Simulation summary

Within PET-OMat-S+D3(BJ) (machine-learned potential), CISb (Pmmn) (remark: doubtful: it relaxed to a cell whose proportions differ from the given one's by over 8%) is found to have a mean atomic volume of 33 Å³ per atom.
dimanganese boride (I4/mcm) (at a pressure of 8 GPa) was studied in SCAN, where its computed bandgap energy equals 0.0 eV. Experiment gives Mn2B (phase not stated) at ambient pressure a band gap of 0 eV (a metal, no gap).
Within HSE12, MgMnCoPt (P-42m) is found to have a computed bandgap energy of 0.0 eV.
ScAgLi2 (Fm-3m) was studied in WC, where its enthalpy of formation equals 0.0 eV per atom.
Mg4Sn2S3Te3 (P3m1) was studied in r2SCAN meta-GGA, where its ρ_calc equals 4.696 g/cm3, its mean distance to the closest neighbouring atom equals 2.811 Å, its a-axis lattice constant equals 4.040 Å, its lattice parameter c equals 20.36 Å and its Mg-site bond distance averaged over the first neighbor shell equals 2.790 Å.
Ba5Bi4 (Cmce) was studied in r2SCAN meta-GGA, where its computed Eg^dir equals 0.589 eV.
Within r2SCAN meta-GGA, ordered Zr0.5Ti2.5C2 (P3m1) is found to have an a-axis lattice constant of 3.108 Å, a lattice parameter c of 15.38 Å, a ρ_calc of 4.888 g/cm3 and a mean distance to the closest neighbouring atom of 2.119 Å.
Sc2CrPd9 (P4/mmm) was studied in PET-OMat-S (machine-learned potential), where its lowest ω_opt(Γ) (< 0 if imaginary) equals 72.84 cm-1.